Calculated properties

monoclinic C10H9Br4N3Pt (#11) by r2SCAN+rVV10 -> electron occupation of the 5d subshell per platinum atom 8.1, normalized first moment of the occupied Pt 5d projected density of states about the VBM -3.89 eV, electron occupation of the 2p subshell per carbon atom 2.6, normalized first moment of the occupied C 2p projected density of states about the VBM -5.21 eV, electron occupation of the 2p subshell per nitrogen atom 3.3, normalized first moment of the occupied N 2p projected density of states about the VBM -5.87 eV
orthorhombic La3Ag6In5 (#71) by r2SCAN -> electron occupation of the 5d subshell per lanthanum atom 2.2, occupied La 5d band center relative to the Fermi level -2.06 eV, electron occupation of the 4f subshell per lanthanum atom 0.1, occupied La 4f band center relative to the Fermi level -1.58 eV, electron occupation of the 4d subshell per silver atom 9.8, occupied Ag 4d band center relative to the Fermi level -5.00 eV
trigonal ordered Rb1.5Li0.5SeO3 (#164) by r2SCAN -> electron occupation of the 4p subshell per rubidium atom 6.0, normalized first moment of the occupied Rb 4p projected density of states about the VBM -8.93 eV, electron occupation of the 4p subshell per selenium atom 2.2, normalized first moment of the occupied Se 4p projected density of states about the VBM -4.51 eV, electron occupation of the 2p subshell per oxygen atom 5.0, normalized first moment of the occupied O 2p projected density of states about the VBM -2.00 eV
tetragonal LaYScZn (#99) by r2SCAN -> electron occupation of the 3d subshell per scandium atom 1.9, occupied Sc 3d band center relative to the Fermi level -1.05 eV, electron occupation of the 3d subshell per zinc atom 9.9, occupied Zn 3d band center relative to the Fermi level -7.14 eV
orthorhombic Ba4ZnBi8 (#25) by r2SCAN+rVV10 -> electron occupation of the 6p subshell per bismuth atom 3.8, occupied Bi 6p band center relative to the Fermi level -2.26 eV
tetragonal Au4InSn2Bi (#139) by r2SCAN -> electron occupation of the 5s subshell per tin atom 1.7, occupied Sn 5s band center relative to the Fermi level -6.97 eV, electron occupation of the 5p subshell per tin atom 2.5, occupied Sn 5p band center relative to the Fermi level -3.35 eV, electron occupation of the 6s subshell per bismuth atom 1.9, occupied Bi 6s band center relative to the Fermi level -11.02 eV
hexagonal BiSc4N2S (#187) by r2SCAN -> electron occupation of the 6s subshell per bismuth atom 1.7, occupied Bi 6s band center relative to the Fermi level -11.87 eV, electron occupation of the 6p subshell per bismuth atom 3.5, occupied Bi 6p band center relative to the Fermi level -3.62 eV, electron occupation of the 3d subshell per scandium atom 1.7, occupied Sc 3d band center relative to the Fermi level -3.02 eV
triclinic KNaMnSi4O10 (#2) by r2SCAN+U -> electron occupation of the 3p subshell per potassium atom 6.0, normalized first moment of the occupied K 3p projected density of states about the VBM -13.19 eV, electron occupation of the 3d subshell per manganese atom 5.2, normalized first moment of the occupied Mn 3d projected density of states about the VBM -2.22 eV, electron occupation of the 3p subshell per silicon atom 0.9, normalized first moment of the occupied Si 3p projected density of states about the VBM -6.40 eV